First-principles data

compound; symmetry; system; method; result
Cr3Si-type Mo3Pt; -; -; PBEsol+DMFT; "largest lasting moment of a d shell in the paramagnet 0.131 μB; largest instantaneous moment of a d shell 1.779 μB"
CaRh2GeP; I4mm; -; MS0; density of states within about 0.2 eV of the Fermi level 0.414 states/eV per atom
FeCoZn intermetallic; -; thin (110)-oriented layer, ~10 Å thick, outermost Co replaced by Ni; DFT (PBEsol); net moment 1.18 μB/atom
strontium yttrium sulfide Sr2YS3; P-3m1; neutral interstitial xenon, 24-atom host supercell, chemical potentials taken from the elemental phases; r2SCAN meta-GGA; defect formation energy 7.99 eV